{"compound": "ordered Ta0.5Nb0.5C", "space_group": "P-3m1, trigonal", "system": "pressurized to 16 GPa", "method": "LDA", "remark": "doubtful", "electronic DOS in a window of about ±0.2 eV centered on the Fermi energy [states/eV per atom]": 0.461}
{"compound": "Pd2PtCoSi5", "space_group": "P3m1, trigonal", "system": "uniaxial [0001] strain of -1.5%", "method": "rev-vdW-DF2", "electronic DOS in a window of about ±0.2 eV centered on the Fermi energy [states/eV per atom]": 0.394}
{"compound": "CoFe", "space_group": "Pnma, orthorhombic", "expt.": "CoFe (Pm-3m): ordered moment 2.9 μB (for Fe, ordered alloy, neutron diffraction and magnetometer)", "method": "LDA", "electronic DOS in a window of about ±0.2 eV centered on the Fermi energy [states/eV per atom]": 1.023, "degree of spin polarisation around EF [%]": -65.16, "maximum atom-resolved spin moment [μB]": 2.662}
{"compound": "NiPt2Mn3Fe2", "space_group": "Pmm2, orthorhombic", "method": "r²SCAN", "remark": "doubtful", "electronic DOS in a window of about ±0.2 eV centered on the Fermi energy [states/eV per atom]": 0.635}
{"compound": "Hf2Cu2SnSiAs2", "space_group": "P-4m2", "method": "PBEsol", "electronic DOS in a window of about ±0.2 eV centered on the Fermi energy [states/eV per atom]": 0.153, "VRH shear modulus G [GPa]": 73.19, "Young's modulus (Voigt–Reuss–Hill average) [GPa]": 185.2, "elastic stiffness c11 [GPa]": 234.6, "elastic stiffness c12 [GPa]": 93.38, "elastic stiffness c13 [GPa]": 87.89}
{"compound": "TiCoCuNi", "space_group": "F-43m", "system": "on the lattice of TiCoCuAl", "method": "LDA", "electronic DOS in a window of about ±0.2 eV centered on the Fermi energy [states/eV per atom]": 0.969, "average Fermi velocity [10⁵ m/s]": 2.003, "maximum atom-resolved spin moment [μB]": 0.000}
{"compound": "ZnCuCoTi", "space_group": "F-43m, cubic", "method": "r2SCAN+SOC", "electronic DOS in a window of about ±0.2 eV centered on the Fermi energy [states/eV per atom]": 0.515, "maximum atom-resolved spin moment [μB]": 1.540, "magnitude of the largest atomic orbital magnetic moment [μB]": 0.053}
{"compound": "Ga2NbHf2", "space_group": "P4/mbm, tetragonal", "method": "PBEsol", "electronic DOS in a window of about ±0.2 eV centered on the Fermi energy [states/eV per atom]": 0.848, "VRH shear modulus G [GPa]": 88.65, "Young's modulus (Voigt–Reuss–Hill average) [GPa]": 221.2, "elastic stiffness c11 [GPa]": 260.8, "elastic stiffness c12 [GPa]": 92.22, "elastic stiffness c13 [GPa]": 101.6}
{"compound": "CoNiMn2", "space_group": "P-6m2", "system": "on the lattice of CoNiPt2", "method": "PBEsol", "remark": "doubtful: two programs disagree under PBEsol", "electronic DOS in a window of about ±0.2 eV centered on the Fermi energy [states/eV per atom]": 1.290, "degree of spin polarisation around EF [%]": -50.22, "maximum atom-resolved spin moment [μB]": 3.420}
{"compound": "IrCoLa", "space_group": "Imma, orthorhombic", "method": "r²SCAN", "electronic DOS in a window of about ±0.2 eV centered on the Fermi energy [states/eV per atom]": 0.915}
{"compound": "AlIn2Sb3", "space_group": "I4/mmm, tetragonal", "system": "uniaxial [110] strain of +1.5%", "method": "OFR2", "electronic DOS in a window of about ±0.2 eV centered on the Fermi energy [states/eV per atom]": 0.607}
{"compound": "PbCoLaN", "space_group": "P4/nmm, tetragonal", "method": "N12", "electronic DOS in a window of about ±0.2 eV centered on the Fermi energy [states/eV per atom]": 0.865, "degree of spin polarisation around EF [%]": -52.15, "maximum atom-resolved spin moment [μB]": 0.414}
{"compound": "CrFe5Si2", "space_group": "I4/mmm", "system": "on the lattice of CrFe5Al2", "method": "r²SCAN", "remark": "doubtful: the cell isn't fully relaxed", "electronic DOS in a window of about ±0.2 eV centered on the Fermi energy [states/eV per atom]": 0.622, "degree of spin polarisation around EF [%]": 14.36, "maximum atom-resolved spin moment [μB]": 2.969}
{"compound": "Al5Cu3NiIr", "space_group": "P4mm, tetragonal", "method": "LDA", "electronic DOS in a window of about ±0.2 eV centered on the Fermi energy [states/eV per atom]": 0.305}
{"compound": "Ga3Zn3Hf", "space_group": "R-3m, rhombohedral", "system": "under biaxial strain of -1.5% in the (0001) plane, other dimensions fixed", "method": "PBEsol", "electronic DOS in a window of about ±0.2 eV centered on the Fermi energy [states/eV per atom]": 0.262, "energy difference ΔE with respect to the unstrained lattice [meV atom⁻¹]": 6.337, "mean in-plane stress σ∥ (positive = tensile) [GPa]": -4.075}
{"compound": "Ag8Ta", "space_group": "I4/mmm, tetragonal", "system": "pressurized to 4 GPa", "method": "rMS-RPBEl", "electronic DOS in a window of about ±0.2 eV centered on the Fermi energy [states/eV per atom]": 0.387}
{"compound": "NiTiSi2", "space_group": "P4/mmm, tetragonal", "method": "AM05", "electronic DOS in a window of about ±0.2 eV centered on the Fermi energy [states/eV per atom]": 0.487, "average Fermi velocity [10⁵ m/s]": 4.159}
{"compound": "Cr2V5Zr", "space_group": "I4/mmm, tetragonal", "method": "PBEsol", "electronic DOS in a window of about ±0.2 eV centered on the Fermi energy [states/eV per atom]": 1.577, "Young's modulus (Voigt–Reuss–Hill average) [GPa]": 54.22, "elastic stiffness c11 [GPa]": 282.6, "elastic stiffness c12 [GPa]": 141.4, "elastic stiffness c13 [GPa]": 136.6, "elastic stiffness c33 [GPa]": 272.0}
{"compound": "Ni4RhFe", "space_group": "Amm2, orthorhombic", "method": "SCAN", "electronic DOS in a window of about ±0.2 eV centered on the Fermi energy [states/eV per atom]": 0.664, "degree of spin polarisation around EF [%]": -63.51, "maximum atom-resolved spin moment [μB]": 3.143}
{"compound": "HfSnS3Te", "space_group": "P3m1, trigonal", "system": "at the lattice parameters of SnPtS3Te", "method": "r2SCAN+rVV10", "electronic DOS in a window of about ±0.2 eV centered on the Fermi energy [states/eV per atom]": 0.238}
{"compound": "ordered ScSn0.75Ge0.25", "space_group": "Pmm2, orthorhombic", "method": "r2SCAN-L", "electronic DOS in a window of about ±0.2 eV centered on the Fermi energy [states/eV per atom]": 0.583}
{"compound": "Ni2Ge", "space_group": "P4/nmm", "system": "+2% biaxial strain in the (001) plane", "method": "r²SCAN", "electronic DOS in a window of about ±0.2 eV centered on the Fermi energy [states/eV per atom]": 0.282, "energy difference ΔE with respect to the unstrained lattice [meV atom⁻¹]": 7.476, "mean in-plane stress σ∥ (positive = tensile) [GPa]": 4.929}
{"compound": "PdIr3La2Si4", "space_group": "P-4m2, tetragonal", "method": "LDA+U+SOC", "electronic DOS in a window of about ±0.2 eV centered on the Fermi energy [states/eV per atom]": 0.617}
{"compound": "CoNi5", "space_group": "P4/mmm", "method": "r2SCAN-L", "electronic DOS in a window of about ±0.2 eV centered on the Fermi energy [states/eV per atom]": 1.226, "degree of spin polarisation around EF [%]": -74.87, "maximum atom-resolved spin moment [μB]": 1.733}